Compound  Symmetry  Case  Theory  Remark  Result
SrZn2Ge2  I4/mmm  +1% (001) biaxial strain  r²SCAN  -  density of electronic states g(E) within roughly 0.2 eV on either side of the Fermi level 0.174 states/eV per atom; E(ε) − E(0) 1.249 meV/atom; mean in-plane normal stress in the tension-positive convention 1.090 GPa
HfZrN2  P-3m1  -  MACE-MPA-0 (machine-learned potential)  without LO-TO splitting  highest-frequency Γ mode without LO–TO splitting 603 cm-1
Sr2ScBiO6  P4/mmm  -  SevenNet-l3i5+D3(BJ) (machine-learned potential)  -  C44 44.60 GPa
FePt2Ni  P4/mmm  +3% (110) biaxial strain  MACE-MPA-0 (machine-learned potential)  -  mean atomic volume 14.3 Å³ per atom
Zr2V3W4Mo  Cmm2  +3% uniaxial strain along [010]  PBEsol  -  mean atomic volume 15.9 Å³ per atom
AlB5N3As3  C2  -  PET-OMat-S+D3(BJ) (machine-learned potential)  -  lowest zone-center optical phonon frequency (negative if imaginary) 41.44 cm-1
NiCdGa4Bi4  C222  pressure: 4.5 GPa  vdW-DF-cx  -  computed energy gap 0.00 eV
PbVNSb  P3m1  -  LAK  -  density of electronic states g(E) within roughly 0.2 eV on either side of the Fermi level 0.378 states/eV per atom; Fermi velocity averaged over the Fermi surface 8.081 10⁵ m/s; spin polarization near the Fermi level 14.35 %; largest local spin magnetic moment μ_spin 1.585 μ_B
TaGeC2  P6_3mc  -  PBE  without LO-TO splitting  highest-frequency Γ mode without LO–TO splitting 634 cm-1
TaWC2  Fd-3m  -  PW91  doubtful: it includes the strain energy of another functional's geometry  energy relative to the R-3m ordering 0.759 meV/atom
Zn2CdHgTe4  Cm  -  PBEsol  -  formation energy -0.33 eV atom⁻¹
Ta2CuAl  Pmmm  -  PBE  -  density of electronic states g(E) within roughly 0.2 eV on either side of the Fermi level 0.538 states/eV per atom; Voigt–Reuss–Hill shear modulus 67.43 GPa; polycrystalline Young's modulus (Hill) 178.2 GPa; polarization-averaged intraband plasma energy 4.660 eV; orientationally averaged ρλ figure of merit 12.18 10⁻¹⁶ Ω m²; Poisson's ratio νH in the Hill approximation 0.321